Simulation summary

r²SCAN run on RuAl (CsCl prototype), Σ5 (310)[001] symmetric tilt GB, Mg on Ru site, solute on the Ru site 1.2 Å away from the interface plane, boundary area of 0.84 nm² per solute atom (remark: not checked against measurements) finished: E_seg relative to a substitutional site in bulk RuAl (negative if bound) = 0.06 eV